1. dinickel silicide (space group #62), random distribution of Ni on the Si sublattice, defect-to-lattice-site ratio 12.0:100, corresponding to 36% of the silicon positions: DFT (PBEsol) (remark: a cell changed shape, which a film might not allow) minimum interatomic distance r_min for Si-Si pairs 2.72 Å, closest Si···Ni contact 2.26 Å, minimum interatomic distance r_min for Ni-Ni pairs 2.34 Å